Calculated properties

According to DFT-PBEsol, the (1 0 0) surface plane of tetragonal InBi (No. 129) (9.8 Å film) has a surface energy of 0.49 J/m2.
At the HISS level, the (1 1 0) surface plane of tetragonal Zr₃Te (No. 123) (10.5 Å film) shows a calculated band gap of 0.00 eV.
According to r²SCAN+D3(BJ), monoclinic W₂Re₃S₆Se₄ (No. 8) has a mean distance from Re to its 6 nearest neighbours of 2.454 Å.
At the DFT-r2SCAN level, monoclinic Ge₄Sn (No. 12) shows a density of 5.413 g/cm³, a mean distance to the nearest neighbour of 2.490 Å, a lattice constant a of 13.69 Å, a lattice constant b of 4.139 Å, a lattice constant c of 10.16 Å and a β of the conventional cell of 119.3 °.
At the r²SCAN+SOC level, cubic TiRuIrAl (No. 216) shows a hole mass (harmonic mean over directions) of 0.243 m_e.
At the MS0 level, tetragonal Au₈Sb (No. 139) (remark: doubtful: it includes the strain energy of another functional's geometry) shows a formation energy of 0.04 eV/atom.
At the HSE12s level, Sn substituting for Cr in AlB2-type CrB2 (P6/mmm) (12.5% Sn) shows a density of states within about 0.4 eV of the Fermi level of 0.205 states/eV per atom, a spin polarisation near the Fermi level of 19.90 %, a net spin moment of the cell of 17.94 μB and a largest spin moment on one atom of 2.947 μB.
According to DFT-HSE06, a Pb_Sn center in hexagonal Zr₅Sn₃P (No. 193) (1 in 12) has a substitution energy of 0.67 eV.
At the r²SCAN+D4 level, a Ga_Mg center in monoclinic MgAu₂F₈ (No. 14) (1 in 4) shows a calculated widest gap near the Fermi level of 1.984 eV and a calculated gap between filled and empty levels of 0.000 eV.
At the mBEEF level, the (11-20) surface plane of trigonal BaInGe (No. 156) (6.8 Å film) shows a density of states within about 0.2 eV of the Fermi level of 0.448 states/eV per atom.
According to DFT-HSE06, a (001) surface slab of CaRhSn₂ (about 15 Å thick, with In for the outermost Sn) has a work function of 3.96 eV.
According to PET-MAD-S 1.6 (machine-learned potential), the (1 1 0) surface plane of cubic Ra₂TlTaO₆ (No. 225) (9.0 Å film) has a surface energy of 1.09 J/m2.
At the BEEF-vdW level, trigonal LaGa₂SiGe (No. 156) shows a density of states within about 0.4 eV of the Fermi level of 0.363 states/eV per atom.
At the DFT-r2SCAN level, cubic NbMoCr₄ (No. 216) shows a lattice constant a of 6.828 Å, a density of 8.280 g/cm³, a mean distance to the nearest neighbour of 2.551 Å and a mean distance from Mo to its 16 nearest neighbours of 2.862 Å.
At the r²SCAN+D4 level, monoclinic Al₇PAs₆ (No. 8) shows a calculated widest gap near the Fermi level of 1.781 eV and a calculated gap between filled and empty levels of 1.781 eV.
At the DFT-PBEsol level, the (1 0 0) surface plane of tetragonal TaRuRhGa (No. 119) (10.3 Å film) shows a calculated band gap of 0.00 eV.
According to DFT-HSE06, a Hf_Y center (8-fold site) in orthorhombic Y₃SbO₇ (No. 63) (1 in 12) has a lattice constant a of 7.486 Å, a lattice constant b of 10.49 Å, a lattice constant c of 7.396 Å, a mean distance from the doped site to its 8 nearest neighbours of 2.420 Å and a change in volume per atom of 0.536 %.
According to DFT-PBEsol, the (1 0 1) surface plane of tetragonal Sc₃Ir₂Ni (No. 123) (12.0 Å film) has a density of states within about 0.2 eV of the Fermi level of 0.472 states/eV per atom.
At the DFT-r2SCAN level, Ge substituting for Al (next to 8 Al and 4 Mg) in MgAl2 (Fddd) (1 in 16) shows a density of states within about 0.4 eV of the Fermi level of 0.393 states/eV per atom.
At the DFT-r2SCAN level, the (101) surface of RbSrCl2Br (P4/mbm) (9.4 Å film) shows a calculated smallest direct gap of 4.900 eV.
According to DFT-r2SCAN, a Mn_Co center in tetragonal NbIrCo₂ (No. 123) (1 in 16) (remark: doubtful) has a substitution energy of -0.95 eV.
Experimentally, undoped CdS (sphalerite, F-43m) has a band gap of 2.42 eV (298 K). At the DFT-r2SCAN level, Sr substituting for Cd in zinc-blende CdS (F-43m) (1 in 16) shows a calculated widest gap near the Fermi level of 1.634 eV and a calculated gap between filled and empty levels of 1.634 eV.
According to DFT-HSE06, trigonal In₂Au₂Sn (No. 164) has a density of states within about 0.2 eV of the Fermi level of 0.325 states/eV per atom.
At the HISS level, the (11-20) surface of Li2ZrF6 (P-31m) (10.0 Å film) shows an electron affinity of 1.56 eV.
When undoped BaGe2 (orthorhombic, Pnma) is measured, the band gap is 1.0 eV. At the DSH level, Sn substituting for Ge (site 3 of 3) in BaGe2 (Pnma) (1 in 32) shows a calculated widest gap near the Fermi level of 1.069 eV and a calculated gap between filled and empty levels of 1.069 eV.
According to DFT-PBEsol, a neutral Vac_B center in monoclinic Ba₂SrPt₇B₂ (No. 12) (36-atom cell) has a density of states within about 0.4 eV of the Fermi level of 0.315 states/eV per atom.
According to DFT-PBEsol, orthorhombic Y₄BSeS₂ (No. 65) has a bulk modulus of 91 GPa.
At the DFT-r2SCAN level, a (110) film of Hf3RuPd2 (about 9 Å thick) shows a density of states within about 0.2 eV of the Fermi level of 0.680 states/eV per atom.
At the DFT-r2SCAN level, orthorhombic CuCd₂GaSe₄ (No. 31) shows a hole mass (harmonic mean over directions) of 0.290 m_e.
According to DFT-PBEsol, the (0 0 1) surface plane of orthorhombic In₃Te (No. 62) (9.7 Å film) (remark: doubtful) has a density of states within about 0.2 eV of the Fermi level of 0.399 states/eV per atom.
According to DFT-PBEsol, a neutral Vac_Ru center in tetragonal Sc₃Ru₂Ir (No. 123) (24-atom cell, from the pure elements) (remark: doubtful) has a formation energy of 0.86 eV.
Experimentally, CuGa2 (P4/mmm) has a = 2.83, c = 5.84 Å (tetragonal, cell with 3 atoms). At the DFT-r2SCAN level, θ-CuGa₂ shows a lattice constant a of 2.816 Å and a lattice constant c of 5.745 Å.